RbLaCl4 in R-3m, (11-20)-oriented surface, 7.6 Å film / DFT-PBE / IP: 7.09 eV